Calculated properties

At the transition-state theory on r2SCAN+rVV10 (no better than guessing on published processes) level, the initial uptake of tricarbonyl(1,3-cyclohexadiene)ruthenium after the inhibitor bis(dimethylamino)dimethylsilane (100 Pa; a full layer wherever it stays) on pristine Cu(111) against a methylated amorphous SiO2 model of SiOCH bearing 2.8 Si-CH3 and 1.4 OH groups per nm² (precursor partial pressure 10 Pa) (remark: this method missed its lab check on sticking probabilities; first steps on ideal surfaces, not a film's selectivity; one patch of a glass that a learned potential made; the slab may have a lower form; this approach missed its lab check on selectivity; uptake on SiOCH may be too high) shows a log10 of the uptake rate on Cu(111) over that on SiOCH (150 °C) of 21.6 and a log10 of the uptake rate on Cu(111) over that on SiOCH (250 °C) of 18.3.